Calculated properties

- GeC2N2S2 (P-1): DD-r²SCANH+SOC calculated smallest direct gap 3.598 eV
- barium vanadium fluoride (BaVF₆) (#166): r²SCAN calculated band gap 0.74 eV
- wolframite-type nickel tungstate, +3% biaxial strain in the (100) plane, other dimensions held: GGA-PBEsol (remark: not the ground state) magnetic moment 0.33 μB/atom
- Y2CuPt (Fm-3m): LDA volume 19.7 Å³/atom
- Fe₂As₂O₇ (#12): PBEsol+SOC magnetic moment 0.73 μB/atom
- ordered Sn₀.₅Ge₀.₅ (#12), at 8 GPa: HSE calculated smallest direct gap 0.682 eV
- Sn₂HfGeO₈ (#12): GGA-PBEsol bulk modulus 206 GPa
- aluminum tetraoxycarbide (Al₄CO₄) (#36), +2.25% uniaxial strain along [001]: DD-RSH-CAM calculated smallest direct gap 6.680 eV
- L11 CuPt, at 9 GPa: HSE lowest optical phonon at the zone centre (negative if imaginary) 115.5 cm⁻¹
- VNb₃Ta₂AsP₅ (#8): GGA-PBEsol calculated band gap 0.00 eV
- Zr-Ag-Zn compound ZrAgZn₂ (#216): r²SCAN volume 16.8 Å³/atom
- W₄SeS₃Te₄ (#8): PET-OMAD-S+D3(BJ) (machine-learned potential) volume 20.5 Å³/atom
- HfZr2 (P6/mmm), -1.5% biaxial strain in the (0001) plane, other dimensions held: HSE calculated band gap 0.00 eV [measured: unstrained HfZr2 (phase not stated): band gap 0 eV (a metal, no gap)]
- TlCaSbBr₂Cl₄ (#5): GGA-PBEsol (remark: doubtful) electron effective mass 1.11 m_e
- Li₄NCl (#166), +0.5% biaxial strain in the (0001) plane: rev-vdW-DF2 volume 13.0 Å³/atom
- Nb-Cu-Al compound NbCu₂Al₃ (#123): PET-OMAD-S (machine-learned potential) shear modulus (Hill average) 42.92 GPa, Young's modulus (Hill average) 115.5 GPa, elastic constant C11 186.1 GPa, elastic constant C12 79.88 GPa, elastic constant C13 116.3 GPa, elastic constant C33 132.2 GPa
- Zn₂CdRbCsO₄ (#8): r²SCAN+D4 mean electronic relative permittivity 3.826, long-wavelength refractive index (mean over directions) 1.956
- Fe₂Ca₂OS₂F₂ (#139): r²SCAN (remark: doubtful: the run may have ended in a false, metastable or unconverged electronic or spin state) density of states within about 0.2 eV of the Fermi level 0.243 states/eV per atom, spin polarisation near the Fermi level -99.46 %
- MgCa₃PAsI₂ (#6): GGA-PBEsol mean electronic relative permittivity 6.549, long-wavelength refractive index (mean over directions) 2.559
- RhNaKRbH₆ (#156): PBEsol+DMFT largest lasting moment of a d shell in the paramagnet 0.021 μB, largest instantaneous moment of a d shell 1.047 μB
- TiAuCuZn (F-43m): PET-OMat-S (machine-learned potential) formation energy -0.28 eV/atom
- β-molybdenum disilicide, +3.6% shear strain between [1-100] and [0001]: HSE calculated smallest direct gap 1.099 eV, energy relative to the unstrained cell 8.774 meV/atom, shear stress 5.926 GPa
- cesium rubidium bismuth fluoride (CsRb₂BiF₆) (#146), +1% biaxial strain in the (0001) plane, other dimensions held: r²SCAN mean distance to the nearest neighbour 2.443 Å, shortest distance from F to its first shell of neighbours 2.206 Å, longest distance from F to its first shell of neighbours 2.343 Å
- NaCuC2 (P4/mmm), +0.5% uniaxial strain along [100]: r²SCAN+D4 energy relative to the unstrained cell 0.055 meV/atom, uniaxial stress, positive in tension 0.210 GPa
- indium gallium aluminum oxide (InGa₂AlO₆) (#148): GGA-PBEsol formation energy -2.06 eV/atom
- KNN (KNaNb₂O₆) (#160): r²SCAN+D3(BJ)-ATM static dielectric constant 60.5 [measured: K0.5Na0.5NbO3 (alloy, orthorhombic perovskite, Amm2): static permittivity 400 (ceramic, 298 K, at 1 kHz, 92% dense)]
- ZnBaAsH (#156): MACE-MPA-0+D3(BJ) (machine-learned potential) (remark: without LO-TO splitting) highest zone-center phonon 1112 cm-1
- calcium copper oxide (CaCuO₂) (#123), -2% uniaxial strain along [100]: MS-PBEl density of states within about 0.2 eV of the Fermi level 0.171 states/eV per atom, mean Fermi velocity 6.930 10⁵ m/s, energy relative to the unstrained cell 3.632 meV/atom, uniaxial stress, positive in tension -4.611 GPa
- copper carbide (Cu₂C) (#225): HSE density of states within about 0.2 eV of the Fermi level 0.382 states/eV per atom, mean Fermi velocity 8.823 10⁵ m/s
- IBr (P21/c): LDA lowest optical phonon at the zone centre (negative if imaginary) 18.05 cm⁻¹
- Pt-Ag-Ga compound Pt₂AgGa₂ (#164): PET-OMat-S (machine-learned potential) elastic constant C44 16.35 GPa, Poisson's ratio (Hill average) 0.426, longitudinal speed of sound in a polycrystal 3.547 km/s, transverse speed of sound in a polycrystal 1.274 km/s, elastic Debye temperature 165.1 K
- Ta5Mo (P-3m1): SCAN+rVV10 volume 17.1 Å³/atom